DFT results

## orthorhombic ordered Sr0.25Ca0.75Si (Pmm2)
DFT-r2SCAN results
minimum Si–Si interatomic distance: 2.45 Å
nearest-neighbour Ca–Si distance: 3.11 Å
nearest-neighbour Sr–Si distance: 3.16 Å

## cubic RbBaCrH6 (F-43m)
DFT-r2SCAN results
theoretical smallest valence-to-conduction band separation at the same k-point: 3.29 eV

## orthorhombic LaZn2GaGe (Imm2)
DFT-r2SCAN results
La-site Vzz: 5.06 ×10²¹ V/m²
EFG asymmetry (La): 0.34
absolute value of the nuclear quadrupole coupling constant of lanthanum: 25.2 MHz
highest pure quadrupole resonance frequency of lanthanum: 5.33 MHz
Ga-site Vzz: 6.47 ×10²¹ V/m²
EFG asymmetry (Ga): 0.47

## cubic Ag3In8Ga (Pm-3m)
DFT-r2SCAN results
cell volume per atom: 24.3 Å^3/atom

## BaAu6Bi2 (Immm)
r²SCAN+rVV10 results
N(EF) with SOC: 0.39 per eV per atom

## tetragonal FrReO4 (I4_1/a)
DFT-r2SCAN results
r2SCAN band gap without spin-orbit coupling: 4.89 eV

## tetragonal BiPaSi2O8 (I-4m2)
DFT-r2SCAN results
per-atom electron population of the occupied Pa(5f) states: 1.4
VBM-referenced center of mass of the occupied Pa 5f partial DOS: -2.86 eV
per-atom electron population of the occupied Si(3p) states: 0.8
VBM-referenced center of mass of the occupied Si 3p partial DOS: -4.75 eV
per-atom electron population of the occupied O(2p) states: 5.0
VBM-referenced center of mass of the occupied O 2p partial DOS: -3.18 eV

## tetragonal Ba8Y4CuW3O24 (I4/mmm)
r²SCAN+U results
mean Ba Bader volume: 23.0 Å³
mean Y Bader volume: 11.9 Å³
mean Cu Bader volume: 8.9 Å³
mean W Bader volume: 8.4 Å³
mean O Bader volume: 13.9 Å³

## Sc2NbC2 (R-3m)
DFT-r2SCAN results
number of electrons outside the atoms per formula unit: 0.13

## orthorhombic Hf2Fe3Ga4 (Fmmm)
DFT-r2SCAN results
magnetization M: 0.57 μB per atom

## tetragonal Ir2MoSi (P4/mmm), Mössbauer signal from 193Ir nuclei
DFT-r2SCAN results
δ(Ir) relative to metallic Ir: 0.13 mm/s

## tetragonal Mg3NbPd4 (P4/mmm)
DFT-r2SCAN results
average Bader charge of Mg: 1.57 e
average Bader charge of Nb: 1.02 e
average Bader charge of Pd: -1.44 e

## LaRu4Sb12 (Im-3)
DFT-r2SCAN results
La-site Vzz: 0.00 ×10²¹ V/m²
Ru-site Vzz: 5.22 ×10²¹ V/m²
EFG asymmetry (Ru): 0.00
absolute value of the nuclear quadrupole coupling constant of ruthenium: 58.1 MHz
highest pure quadrupole resonance frequency of ruthenium: 17.4 MHz
Sb-site Vzz: -19.3 ×10²¹ V/m²

## monoclinic Na2HPO3 (P2_1/c)
r²SCAN shifted to the HSE06 gap results
energy at which direct absorption first reaches 1 per micrometre: 7.85 eV
theoretical excess of the optical onset over the energy gap: 0.25 eV
energy at which direct absorption first reaches 10 per micrometre: 8.29 eV
α_direct at λ = 589 nm: 0.00 per μm
maximum theoretical PV efficiency for a 0.5-micrometer-thick absorber (direct absorption only): 0.0 %

## tetragonal SrMg2Ag4 (I4/mmm)
DFT-r2SCAN results
Sr-site Vzz: -0.05 ×10²¹ V/m²
EFG asymmetry (Sr): 0.00
absolute value of the nuclear quadrupole coupling constant of strontium: 0.358 MHz
highest pure quadrupole resonance frequency of strontium: 0.060 MHz
Mg-site Vzz: -0.04 ×10²¹ V/m²
EFG asymmetry (Mg): 0.00

## Sc3Mg2Hf2 (Cmmm)
DFT-r2SCAN results
single-crystal elastic constant C11: 136 GPa
single-crystal elastic constant C12: 30.9 GPa
single-crystal elastic constant C13: 26.6 GPa
single-crystal elastic constant C22: 138 GPa
single-crystal elastic constant C23: 7.2 GPa
single-crystal elastic constant C33: 144 GPa